NbVCo in Imma / DFT (r2SCAN) / formation energy -0.11 eV per atom
Fe7Co8Sn in I4/mmm / DFT (r2SCAN) / net magnetization 2.20 μB per atom
GeMoSe5 in P2_1 / r2SCAN+rVV10 / formation energy -0.41 eV per atom
HI2O5F in P1 / diffusion Monte Carlo on cohesion (with LDA's fixed nodes, against r2SCAN+rVV10) / DMC correction to E_coh -0.27 eV per atom
BaSr5As3 in P-1 / DFT (r2SCAN) / largest atomic magnetic moment 0.17 μB / magnetization 0.00 T / abs(P(E_F)) 0.00 % / energy of the lowest non-ferromagnetic order relative to the ferromagnetic state -67 meV per magnetic atom
GeSeS in P-4 / r2SCAN+rVV10 / theoretical density 4.06 g cm⁻³ / decomposition energy (negative if stable) 1 meV/atom / cohesive energy per atom 3.63 eV per atom [experiment: GeSeS (α): density = 4 g/cm³]
Na3Ni7Al6O24 in Amm2 / hybrid DFT (HSE06) / formation energy -1.77 eV per atom
Zn2HfSnN4 in I-4 / r2SCAN+rVV10 / net magnetization 0.00 μB per atom
YMoO3 in Pnma / DFT (r2SCAN) / compression modulus 191 GPa
NaCaAlIrO6 in P4/n / r2SCANh / formation energy -2.08 eV per atom
Co9H7 in P-31m / DFT (r2SCAN) / net magnetization 0.35 μB per atom
Bi7CoO6(BO3)4 in P1 / r2SCAN+rVV10 / theoretical density 6.89 g cm⁻³ / decomposition energy (negative if stable) 139 meV/atom / cohesive energy per atom 4.99 eV per atom
Ti3CTe in Cmcm / r2SCAN+rVV10 / volume per atom 15.2 Å3/atom
delafossite CuNbN2 / r2SCAN+rVV10 / theoretical density 6.23 g cm⁻³ / cohesive energy per atom 5.74 eV per atom
Mn3Al2Si3O12 in Ia-3d / r2SCAN+U / compression modulus 179 GPa [experiment: bulk modulus = 174.2 GPa (spessartine)]
Zr2AgSi in P-1 / DFT (r2SCAN) / theoretical density 6.97 g cm⁻³ / decomposition energy (negative if stable) 49 meV/atom / cohesive energy per atom 5.30 eV per atom / electronic DOS g(E_F) 0.46 per eV per atom
Cr2Se2S in C2/c / r2SCAN+rVV10 (remark: the magnetic order is undecided) / largest atomic magnetic moment 2.74 μB / magnetization 0.00 T / energy of the lowest non-ferromagnetic order relative to the ferromagnetic state -1 meV per magnetic atom
Ti3Si in Cmcm / DFT (r2SCAN) / largest atomic magnetic moment 0.64 μB / magnetization 0.00 T / abs(P(E_F)) 0.00 % / energy of the lowest non-ferromagnetic order relative to the ferromagnetic state -20.8 meV per magnetic atom
Ti4CrMnInAl in R3m / DFT (r2SCAN) / theoretical density 5.48 g cm⁻³ / decomposition energy (negative if stable) 10 meV/atom / cohesive energy per atom 4.19 eV per atom / electronic DOS g(E_F) 0.50 per eV per atom
Co2CuAl3 in P-3m1 / DFT (r2SCAN) (remark: the magnetic order is undecided) / largest atomic magnetic moment 1.05 μB / magnetization 0.00 T / abs(P(E_F)) 0.00 % / energy of the lowest non-ferromagnetic order relative to the ferromagnetic state -2 meV per magnetic atom
Y3VC2N2 in P6_3/mmc / DFT (r2SCAN) / net magnetization 0.00 μB per atom
SrMg4O5 in Pmmn / DFT (r2SCAN) / net magnetization 0.00 μB per atom
BiCoMn2O6 in Pc / r2SCAN+U+rVV10 / volume per atom 10.7 Å3/atom
GdIrO3 in P2_1/c / DFT (r2SCAN) / formation energy -2.17 eV per atom